{"compound": "methylated amorphous SiO2 as a model for SiOCH, with 2.8 Si–CH3 nm⁻² and 1.4 OH nm⁻²", "system": "reaction O-H* + Ru(acac)2(CO)2 → O-Ru(acac)(CO)2* + Hacac (Ru(acac)2(CO)2 = bis(acetylacetonato)dicarbonylruthenium) at a full inhibitor layer of (dimethylamino)trimethylsilane (bound by SiMe3(NMe2) + H* → SiC3H9* + C2H7N; 0.7 per nm²), 10 Pa gas pressure, 1.45 nm² cell", "method": "transition-state theory on rev-vdW-DF2//r2SCAN+rVV10", "remark": "not checked against measurements; one patch of a glass that a learned potential made; the slab may have a lower form; with estimated vibrations", "kB T² d ln k_des/dT for the gaseous product at 250 °C [eV]": 1.03, "log10 k_des (k_des in s⁻¹) for the gaseous product at 250 °C": 8.9}